DFT results

formula, space group, case, theory, remark, result
Ca5VO6, C2/m, +2% uniaxial strain along [010], r2SCAN+D3(BJ), not the ground state, largest local magnetic moment (spin contribution) 2.416 μ_B
orthorhombic Ru4Sr2Ge2AsP, No. 38, -2% biaxial strain in the (100) plane, MACE-MPA-0 (machine-learned potential), -, volume 19 Å³/atom